With r2SCAN, we obtain for Cd at the Au position in β-Ti$_3$Au (space group Pm$\bar{3}$n, no. 223) (1 in 16) a lattice constant a of 5.090 Å, a mean distance from the doped site to its 12 nearest neighbours of 2.886 Å and a change in volume per atom of 0.407 %.
Calculations on B2CV6 (space group R-3) with PET-MAD-S 1.6 (machine-learned potential) yield a shear modulus (Hill average) of 99.40 GPa, a Young's modulus (Hill average) of 253.9 GPa, a highest zone-centre vibration of the computed cell of 683.3 cm⁻¹, a Poisson's ratio (Hill average) of 0.277, a longitudinal speed of sound in a polycrystal of 7.582 km/s and a transverse speed of sound in a polycrystal of 4.212 km/s.
With mBEEF, we obtain for a (110)-oriented surface of cubic AgAuSn intermetallic (space group F$\bar{4}$3m, no. 216) (6.8 Å film) a work function of 4.56 eV.
Calculations on S at the Te position in B1 PbTe (1 in 16) with r2SCAN yield a substitution energy of -0.13 eV.
Calculations on a neutral Nb vacancy (site 1 of 2) in Nb5MoSn2 (space group P-4m2) (32-atom cell) with PBEsol yield a density of states within about 0.4 eV of the Fermi level of 0.936 states/eV per atom.
Calculations on a neutral Sn vacancy in tetragonal strontium tin germanide Sr$_2$SnGe$_2$ (space group P4/mbm, no. 127) (30-atom cell) with HISS yield a density of states within about 0.4 eV of the Fermi level of 0.398 states/eV per atom.
Calculations on neutral interstitial O in hexagonal Ti$_5$Ge$_3$N (space group P6$_3$/mcm, no. 193) (36-atom cell) with HSE06 yield a density of states within about 0.4 eV of the Fermi level of 0.358 states/eV per atom.
With HSE06, we obtain for neutral Zn on the Bi site in hexagonal Sc$_6$ZnBi$_2$ intermetallic (space group P$\bar{6}$2m, no. 189) (27-atom cell) a density of states within about 0.4 eV of the Fermi level of 0.881 states/eV per atom.